Simulation summary

HSE06+D3 run on C2Cl4N3P (Cmcm), -0.5% biaxial strain in the (001) plane finished: lattice constant a = 7.248 Å, lattice constant b = 12.81 Å, lattice constant c = 8.779 Å, density = 1.946 g/cm³, mean distance to the nearest neighbour = 1.553 Å, shortest distance from P to its first shell of neighbours = 1.608 Å
r²SCAN run on tetragonal ZnCaSr4 (P4/mmm, #123) finished: formation energy = 0.0 eV per atom